hydroxylated (101) face of α-cristobalite SiO2 with 4.9 OH nm⁻² present as single silanols, gain peak (mostly the O-H stretch of hydrogen-bonded OH bonded to La and Si) in the infrared difference spectrum (after less before, reacting groups only, field normal to the surface, 20 cm-1 line width) of the step La-O-H* + HfCl4 → La-O-HfCl3* + HCl (earlier: LaCp3 binds at O-H and loses Cp as CpH, then H2O replaces the grafted group's Cp with OH, releasing CpH (twice)), 1.6 nm² surface cell / r²SCAN+rVV10 (remark: not checked against measurements; other bonds also changed, which the equation doesn't show; the product may have lower forms) / IR intensity increase ΔI per cell, as one line of the same peak height 440 km/mol
bare Mo(110), gain peak (mostly the antisymmetric C-H stretch of CH3 bonded to C) in the infrared difference spectrum (after less before, reacting groups only, field normal to the surface, 20 cm-1 line width) of the step ZnEt2 → ZnEt* + Et*, 1.1 nm² cell / r²SCAN+rVV10 (remark: not checked against measurements; the product may have lower forms) / IR intensity increase ΔI per cell, as one line of the same peak height 32 km/mol